| formula | space group | system | functional | result |
|---|---|---|---|---|
| U3Pd3Sb4 | No. 220 | Si dopant on a Sb site (SiSb), x_Si = 12.5% | DFT-PBEsol | unit cell dimension a 9.520 Å; mean dopant–neighbour distance over the 3 closest atoms 2.529 Å; volume change per atom -2.058 % |
| Sn3Si4C3 | No. 8 | - | DFT-r2SCAN | unit cell dimension a 20.27 Å; lattice constant b 3.291 Å; c lattice constant 5.077 Å; theoretical density 5.093 g/cm^3; average nearest-neighbor distance ⟨dNN⟩ 2.083 Å; lattice angle β of the conventional cell 103.8 degrees |
| PtGaSi | No. 129 | - | DFT-r2SCAN | unit cell dimension a 4.126 Å; c lattice constant 5.862 Å |
| Nb2S9 | No. 2 | - | r2SCAN+D3(BJ) | unit cell dimension a 7.784 Å; lattice constant b 7.853 Å; c lattice constant 8.123 Å |
| Pd8AuSn6 | No. 148 | - | DFT-r2SCAN | unit cell dimension a 7.812 Å; c lattice constant 16.44 Å |
| ZrWN | P4/nmm | P substituting for N, 1 in 8 | DFT-r2SCAN | unit cell dimension a 3.030 Å; c lattice constant 9.765 Å; mean dopant–neighbour distance over the 6 closest atoms 2.428 Å; volume change per atom 3.198 % |
| Ti4MoBi | No. 12 | - | DFT-r2SCAN | unit cell dimension a 10.21 Å; lattice constant b 3.462 Å; c lattice constant 6.360 Å; theoretical density 7.741 g/cm^3; average nearest-neighbor distance ⟨dNN⟩ 2.777 Å; lattice angle β of the conventional cell 108.7 degrees |
| Ti2NbMo3N6 | No. 146 | As dopant on a N site (AsN) (site 1 of 2), 1 out of 24 | DFT-r2SCAN | unit cell dimension a 5.025 Å; c lattice constant 16.97 Å; mean dopant–neighbour distance over the 6 closest atoms 2.378 Å; volume change per atom 3.189 % |
| Al7P4As3 | No. 146 | - | DFT-r2SCAN | unit cell dimension a 10.41 Å; c lattice constant 9.633 Å |
| SrAl2S4 | Cccm | - | DFT-r2SCAN | unit cell dimension a 5.936 Å; lattice constant b 10.55 Å; c lattice constant 10.59 Å |
| α-GeTe | - | Cd dopant on a Ge site (CdGe), 1 out of 16 | DFT-r2SCAN | unit cell dimension a 4.191 Å; c lattice constant 11.08 Å; mean dopant–neighbour distance over the 6 closest atoms 3.088 Å; volume change per atom 0.238 % |
| HMnNiO3 | No. 36 | Al dopant on a Mn site (AlMn), 1 out of 4 | DFT-HSE06 | unit cell dimension a 2.838 Å; lattice constant b 14.50 Å; c lattice constant 5.271 Å; mean dopant–neighbour distance over the 5 closest atoms 1.873 Å; volume change per atom -1.522 % |